## Mg3Ir2ZnSi2 (space group P3m1)
HISS+SOC results
density of states within about 0.2 eV of the Fermi level: 0.166 states/eV per atom

## ordered Nb0.2Ta0.8 (space group I4/mmm)
r²SCAN+SOC results
density of states within about 0.2 eV of the Fermi level: 1.333 states/eV per atom

## LaGa6Si (space group P4/mmm), on the lattice of LaGa6Al
PBEsol results
remark: doubtful
density of states within about 0.2 eV of the Fermi level: 0.401 states/eV per atom

## TiMo2Nb3C3 (space group R3)
LDA results
density of states within about 0.2 eV of the Fermi level: 0.472 states/eV per atom

## IrAgCu2Al4 (space group P3m1)
PBEsol results
density of states within about 0.2 eV of the Fermi level: 0.233 states/eV per atom
shear modulus (Hill average): 50.41 GPa
Young's modulus (Hill average): 134.7 GPa
elastic constant C11: 219.4 GPa
elastic constant C12: 111.2 GPa
elastic constant C13: 81.32 GPa

## Zr2SiPTe2 (space group P-4m2)
LDA (VWN) results
density of states within about 0.2 eV of the Fermi level: 0.256 states/eV per atom

## Nb3Cu2Al (space group P4/mmm)
r²SCAN-L results
density of states within about 0.2 eV of the Fermi level: 0.669 states/eV per atom

## Ta2Ru (space group I4/mcm)
r2SCAN results
density of states within about 0.2 eV of the Fermi level: 0.897 states/eV per atom
Drude plasma energy (mean over directions): 3.522 eV
Drude plasma energy (in the basal plane): 3.386 eV
Drude plasma energy (along c): 3.779 eV
resistivity times mean free path, ρλ (mean over directions): 13.51 10⁻¹⁶ Ω m²
resistivity times mean free path, ρλ (in the basal plane): 14.23 10⁻¹⁶ Ω m²

## SnWS4 (space group P-6m2)
vdW-DF-cx results
density of states within about 0.2 eV of the Fermi level: 0.110 states/eV per atom

## TiCuZnGa (space group Pmmm), on the lattice of TiAuZnGa
HSE12s results
remark: doubtful: the k-mesh, or the interpolation on it, may be too coarse
density of states within about 0.2 eV of the Fermi level: 0.515 states/eV per atom
mean Fermi velocity: 4.831 10⁵ m/s

## delta-NbNi3, +1.6% biaxial strain in the (010) plane
HSE06 results
density of states within about 0.2 eV of the Fermi level: 0.389 states/eV per atom
energy relative to the unstrained cell: 7.931 meV/atom
mean in-plane stress, positive in tension: 6.580 GPa

## AuAsTe4 (space group C2/m), at 4.5 GPa
HSE06 results
density of states within about 0.2 eV of the Fermi level: 0.429 states/eV per atom

## Zr2Ni2Ga (space group Cmmm)
r2SCAN results
density of states within about 0.2 eV of the Fermi level: 0.731 states/eV per atom
Drude plasma energy (mean over directions): 4.649 eV
resistivity times mean free path, ρλ (mean over directions): 9.902 10⁻¹⁶ Ω m²

## CaCuSn (space group P4/nmm)
PBEsol results
density of states within about 0.2 eV of the Fermi level: 0.515 states/eV per atom
Drude plasma energy (mean over directions): 4.329 eV
Drude plasma energy (in the basal plane): 5.042 eV
Drude plasma energy (along c): 2.321 eV
resistivity times mean free path, ρλ (mean over directions): 15.81 10⁻¹⁶ Ω m²
resistivity times mean free path, ρλ (in the basal plane): 11.73 10⁻¹⁶ Ω m²

## ZrTi3N2S2 (space group P3m1)
LDA results
density of states within about 0.2 eV of the Fermi level: 0.402 states/eV per atom

## TiRhAg2 (space group I4/mmm), at 4.5 GPa
HISS results
density of states within about 0.2 eV of the Fermi level: 0.323 states/eV per atom
mean Fermi velocity: 5.030 10⁵ m/s

## SrIr3B2 (space group P6/mmm), on the lattice of BaIr3B2
AM05+U results
density of states within about 0.2 eV of the Fermi level: 0.179 states/eV per atom

## B2 NiMn (space group Pm-3m)
LDA results
density of states within about 0.2 eV of the Fermi level: 1.021 states/eV per atom
mean Fermi velocity: 3.053 10⁵ m/s
spin polarisation near the Fermi level: -32.04 %
largest spin moment on one atom: 3.175 μB

## PtAu2Zn3 (space group P4/mmm)
r²SCAN+SOC results
density of states within about 0.2 eV of the Fermi level: 0.281 states/eV per atom

## SrLaPt2Zn2 (space group P-3m1)
HSE06 results
remark: doubtful
density of states within about 0.2 eV of the Fermi level: 0.574 states/eV per atom

## Ba2Zn3Ga (space group Pmm2)
optB88-vdW results
density of states within about 0.2 eV of the Fermi level: 0.877 states/eV per atom

## YPd6Ga (space group P4/mmm)
r²SCAN-L results
density of states within about 0.2 eV of the Fermi level: 0.656 states/eV per atom

## VMo2NbC4 (space group Cmmm)
HSE06 results
density of states within about 0.2 eV of the Fermi level: 0.403 states/eV per atom

## Nb2Ru4Mo3 (space group P-3m1)
TM results
density of states within about 0.2 eV of the Fermi level: 1.002 states/eV per atom

## Ti2Rh4SiGe (space group Cmmm)
PBEsol results
density of states within about 0.2 eV of the Fermi level: 0.469 states/eV per atom

## Mg3RhCd2 (space group P4/mmm), on the lattice of Mg3RhAg2
PBEsol results
density of states within about 0.2 eV of the Fermi level: 0.305 states/eV per atom

## ScSbSe (space group I4/mmm), on the lattice of ScAsSe
PBEsol results
remark: doubtful: the k-mesh, or the interpolation on it, may be too coarse
density of states within about 0.2 eV of the Fermi level: 0.090 states/eV per atom

## YNi2GeSb (space group I4mm)
r2SCAN results
density of states within about 0.2 eV of the Fermi level: 0.446 states/eV per atom

## ordered Ta1.5Nb0.5Ni (space group Fmm2)
HSE06 results
density of states within about 0.2 eV of the Fermi level: 0.760 states/eV per atom

## TaNi6Sn (space group P4/mmm)
r2SCAN results
density of states within about 0.2 eV of the Fermi level: 0.550 states/eV per atom

## Sr2PdPt (space group R3m)
HSE06 results
density of states within about 0.2 eV of the Fermi level: 0.600 states/eV per atom
mean Fermi velocity: 2.792 10⁵ m/s
shear modulus (Hill average): 9.12 GPa
Young's modulus (Hill average): 24.42 GPa
elastic constant C11: 65.00 GPa
elastic constant C12: 39.37 GPa

## MnP-type NiSi (space group Pnma), +2% biaxial strain in the (100) plane
PBEsol results
density of states within about 0.2 eV of the Fermi level: 0.265 states/eV per atom
mean in-plane stress, positive in tension: 5.300 GPa